Computed values

compound	symmetry	system	theory	remark	electron affinity χ [eV]
RbBeI3	C2/m	(001) surface, 18.0 Å film	HSE06 hybrid DFT	-	1.45
astatine	Cmce, #64	isolated sheet, 3 layers	PBEsol+D3(BJ)	-	5.09
CoI3	R-3	sheet, 2 layers	TM	-	4.55
YSeF	P4/nmm	(100) surface, 11.5 Å film	r2SCAN meta-GGA	-	3.55
In8Te5SeS2	-	isolated sheet	HSE06 hybrid DFT	doubtful	4.12
(100)-oriented YCuO3 surface	Pnma, #62	12.4 Å film	PBEsol+U	-	5.53
Lu2Te3	Fddd	(001) surface, 12.6 Å film	HISS+SOC	-	3.62
(110)-oriented sodium nickel dioxide surface	P21/c, #14	11.7 Å film	r2SCAN+rVV10	-	4.04